HfTi₃Ga₄Sb₄ [I4mm] was studied in HSE06 hybrid DFT, where its formation enthalpy equals -0.3 eV/atom.

Within PET-OMAD-S (machine-learned potential), CaMgTe₂ [R3̄m] is found to have a formation enthalpy of -1.2 eV/atom.

Within AM05, Sc₃Co₆ZnIn₂ [C2/m] (remark: doubtful: it includes the strain energy of another functional's geometry) is found to have a formation enthalpy of -0.2 eV/atom.

Within DFT (PBEsol), CaRh₃SiGe [P6̄m2] is found to have a formation enthalpy of -0.8 eV/atom.

GaSbOS₂ [P4/nmm] was studied in rVV10, where its formation enthalpy equals -0.6 eV/atom.

Within TM, WZrTe₄ [R3m] (remark: doubtful: it includes the strain energy of another functional's geometry) is found to have a formation enthalpy of -0.4 eV/atom.

Cu₆InSb [P6̄m2] was studied in PET-OMat-S (machine-learned potential), where its formation enthalpy equals 0.0 eV/atom.

Within DFT (PBEsol), Pb₂Zn₃S₂Te₃ [R3m] is found to have a formation enthalpy of -0.3 eV/atom.

Within AM05, Y₃Al₄Ge₂ [P6̄2m] is found to have a formation enthalpy of -0.6 eV/atom.

Within r2SCAN meta-GGA, NaAuBaTe₂ [P2/c] is found to have a formation enthalpy of -1.2 eV/atom.

ScZnInO₄ [Imma] was studied in r²SCAN+D3(BJ), where its formation enthalpy equals -2.5 eV/atom.

Pt₂B [Pnnm] was studied in optB88-vdW (remark: doubtful: it includes the strain energy of another functional's geometry), where its formation enthalpy equals -0.2 eV/atom.

Within r2SCAN meta-GGA, LiHfNO [Pmmn] is found to have a formation enthalpy of -2.5 eV/atom.

Within DFT-LDA, caesium aluminium hydride [F4̄3m] is found to have a formation enthalpy of -0.3 eV/atom. Measurements on CsAlH4 (phase not stated) find a formation enthalpy of -164.8 kJ/mol (single crystal).

Sr₃CaSO₃ [Amm2] was studied in MACE-MPA-0+D3(BJ) (machine-learned potential), where its formation enthalpy equals -2.8 eV/atom.

Y₂InO [R3̄m] was studied in DFT (PBEsol), where its formation enthalpy equals -1.7 eV/atom.